DFT results

We ran r²SCAN on hexagonal As2 Eu1 Mg1 [P6_3/mmc] and found that its ρ is 5.63 g/cc, its ΔE vs. competing phases is 168 meV/atom, its cohesion energy is 3.32 eV per atom and its D(E_F) is 0.12 per eV per atom.
When rhombohedral Ge1 O6 Rb2 Te1 [R3] is calculated with r²SCAN, the formation energy is -1.60 eV per atom.
When cubic H1 Li1 S1 [P2_13] is calculated with r²SCAN, the magnetic moment is 0.00 Bohr magnetons per atom.
We ran r²SCAN on MgPb [R-3m] and found that its average volume per atom is 26.0 Å^3/atom.